Computed values

SrCuGe (P-6m2), neutral He interstitial, 24-atom cell, from the pure elements
functional: r2SCAN
formation energy: 0.9 eV

O3 Pd1 Se1 (C2/m, No. 12), 2D form, thickness of 2 layers
functional: optB88-vdW
electron affinity: 4.7 eV

Hf3 P1 (Cmcm, No. 63)
functional: r2SCAN
lattice constant a: 3.503 Å
lattice constant b: 10.37 Å
lattice constant c: 8.427 Å

Au1 Mg3 (P63cm, No. 185), In_{Au} defect, 1/6 substitution
functional: TM
remark: doubtful: it includes the strain energy of another functional's geometry
substitution energy: 1.1 eV

Ga1 Ni1 Pu1 (P31m, No. 157), Ta_{Pu} defect, 1/9 substitution
functional: MACE-MPA-0 (machine-learned potential)
remark: not the ground state
substitution energy: 0.8 eV

Br1 Cl2 Cs3 (P-3m1, No. 164)
functional: LAK
remark: doubtful: it includes the strain energy of another functional's geometry
formation energy: -2.3 eV per atom

C5 Mo2 Si3(010) surface (Imm2, No. 44), 15.3 Å thin film
functional: LDA
density of states within about 0.2 eV of the Fermi level: 0.552 states/eV per atom

NiPbF6 (R-3), (10-10) surface, 4.5 Å film
functional: HISS
calculated band gap: 4.5 eV

Nb1 Pt8(001) surface (I4/mmm, No. 139), 7.8 Å thin film
functional: r2SCAN
surface energy: 2.3 J/m²

Ge1 Pt2 (P31m, No. 157), Ti_{Ge} defect (site 1 of 2), 1/9 substitution
functional: r2SCAN
density of states within about 0.4 eV of the Fermi level: 0.257 states/eV per atom

CsBeF3 (P212121), (100) surface, 7.2 Å film
functional: PBEsol
ionization energy: 7.1 eV

CrAl2 (Cmcm)
functional: r2SCAN
density of states within about 0.4 eV of the Fermi level: 0.317 states/eV per atom
largest spin moment on one atom: 2.405 μB